Computed values

r2SCAN+rVV10 gives AlMe2Cl adsorbed on bare β-Ga2O3(010) (molecular adsorption, coverage 0.73 nm⁻²) (remark: not checked against measurements; counts from the monomer, though the vapour can be largely dimers; the surface is metastable, as it has a lower form; at best metastable, as a reacted form is lower in r2SCAN+rVV10) an adsorption energy (negative if bound) of -3.15 eV.

optB88-vdW//rev-vdW-DF2 gives adsorbed H2 on Ir(111) with preadsorbed CH2CHCH2 at 2.9 per nm² (surface cell area 1.03 nm²) (remark: the same calculation in rev-vdW-DF2 missed its lab check on clean surfaces) an adsorption energy (negative if bound) of -0.10 eV and a change in adsorption energy from the clean surface (positive if weaker) of -0.04 eV.

rev-vdW-DF2//r2SCAN+rVV10 predicts that Ru(EtCp)2 adsorbed on fluorinated monoclinic ZrO2(-111), with 18.0 F per nm² (molecular adsorption, coverage 0.75 nm⁻²) (remark: not checked against measurements; the surface is metastable, as it has a lower form) has an adsorption energy (negative if bound) of -0.58 eV.

HSE06-D3//r2SCAN+rVV10 gives RuCp2 adsorbed on amorphous Al2O3 with 7.2 F per nm² (molecular adsorption, coverage 0.90 nm⁻²) (remark: not checked against measurements; one small patch, and a learned potential made the glass; the surface is metastable, as it has a lower form) an adsorption energy (negative if bound) of -1.06 eV.

rev-vdW-DF2//r2SCAN+rVV10 gives MeNHNH2 adsorbed on α-cristobalite SiO2(101) with 4.9 single silanols per nm² (molecular adsorption, coverage 0.61 nm⁻²) (remark: the same calculation in r2SCAN+rVV10 missed its lab check) an adsorption energy (negative if bound) of -0.98 eV.

HSE06-D3//r2SCAN+rVV10 predicts that acetic acid adsorbed on Si(111), with one CH3 on each top Si atom (molecular adsorption, coverage 0.87 nm⁻²) (remark: not checked against measurements) has an adsorption energy (negative if bound) of -0.24 eV.

r2SCAN+rVV10 gives AlMe2Cl adsorbed on hydroxylated monoclinic HfO2(-111), with 2.3 terminal OH and 2.3 bridging OH per nm² (molecular adsorption, coverage 0.76 nm⁻²) (remark: not checked against measurements; counts from the monomer, though the vapour can be largely dimers) an adsorption energy (negative if bound) of -2.45 eV.

rev-vdW-DF2//r2SCAN+rVV10 predicts that AsH3 on a β-Si3N4(0001) substrate with NH2 and NH areal densities of 6.0 and 6.0 nm⁻², respectively (molecular adsorption, coverage 0.67 nm⁻²) (remark: not checked against measurements) has an adsorption energy (negative if bound) of -0.21 eV.

ωB97M-V//r2SCAN+rVV10 predicts that NH3/Ge(100)-(2×1)-H (one H bonded to each dimer atom) (molecular adsorption, coverage 0.78 nm⁻²) (remark: not checked against measurements) has an adsorption energy (negative if bound) of -0.32 eV.

optB88-vdW//rev-vdW-DF2 gives the BH2N(C(CH3)(NCH(CH3)2))(CH(CH3)2)/Co(0001) adsorption system (remark: the same calculation in rev-vdW-DF2 missed its lab check) an adsorption energy (negative if bound) of -2.28 eV and a formation energy (against BH3(g), NH3(g), CH4(g) and H2(g)) of 2.91 eV.

rev-vdW-DF2 gives Zr(NMe2)4 adsorbed on bare Ru(0001) (molecular adsorption, coverage 0.99 nm⁻²) (remark: the same calculation in r2SCAN+rVV10 missed its lab check) an adsorption energy (negative if bound) of -3.46 eV.

RPBE//rev-vdW-DF2 predicts that SiClI3 adsorbate on NiSi2(111), Si-terminated (remark: the same calculation in rev-vdW-DF2 missed its lab check) has an adsorption energy (negative if bound) of 0.34 eV and a formation energy (against HCl(g), SiH4(g), HI(g) and H2(g)) of -2.06 eV.

optB88-vdW//rev-vdW-DF2 gives chd adsorbed on Rh(111) precovered with 1.9 acac per nm² (1.57 nm² cell, acac: acetylacetonate, chd: 1,3-cyclohexadiene) (remark: the same calculation in rev-vdW-DF2 missed its lab check on clean surfaces) an adsorption energy (negative if bound) of -1.97 eV.

r2SCAN+rVV10//rev-vdW-DF2 predicts that NH3 adsorbed on Mo(110) with an F precoverage of 10.7 nm⁻² (surface cell area 1.12 nm²) (remark: the same calculation in rev-vdW-DF2 missed its lab check on clean surfaces; the layer has a lower arrangement that the search missed) has an adsorption energy (negative if bound) of -1.34 eV and a change in adsorption energy from the clean surface (positive if weaker) of -0.13 eV.

ωB97M-V//r2SCAN+rVV10 gives AlMe2Cl adsorbed on hydroxylated MgO(111), with 13.1 bridging OH per nm² (molecular adsorption, coverage 1.09 nm⁻²) (remark: not checked against measurements; counts from the monomer, though the vapour can be largely dimers) an adsorption energy (negative if bound) of -2.04 eV.

r2SCAN+rVV10//rev-vdW-DF2 gives SiHBr3 adsorbed on the TiSi2 (131) facet terminated by silicon and titanium (C54 structure, a axis shortest, c axis longest) (remark: the same calculation in rev-vdW-DF2 missed its lab check; some starts fell apart, so it may be short-lived) an adsorption energy (negative if bound) of -1.21 eV and a formation energy (against HBr(g), SiH4(g) and H2(g)) of -3.61 eV.

rev-vdW-DF2//r2SCAN+rVV10 predicts that H2O adsorbed on diamond(100)-(2×1) with one H on each dimer atom (molecular adsorption, coverage 0.99 nm⁻²) (remark: not checked against measurements) has an adsorption energy (negative if bound) of -0.11 eV.

RPA@PBEsol//r2SCAN+rVV10 gives NH3 adsorbed on GaN(0001), with NH2 on three in four of the top Ga atoms and NH3 on the rest (molecular adsorption, coverage 0.95 nm⁻²) (remark: not checked against measurements; the slab has an unscreened polarization field) an adsorption energy (negative if bound) of -0.21 eV.

r2SCAN+rVV10 gives AlCl3 adsorbate on the clean (100) surface of copper (molecular adsorption, coverage 0.99 nm⁻²) (remark: this method missed its lab check; counts from the monomer, though the vapour can be largely dimers) an adsorption energy (negative if bound) of -1.91 eV.

ωB97M-V//r2SCAN+rVV10 predicts that AlMe2Cl adsorbed on a free monolayer of WSe2 (coverage 0.66 per nm², intact) (remark: not checked against measurements; counts from the monomer, though the vapour can be largely dimers) has an adsorption energy (negative if bound) of -0.65 eV.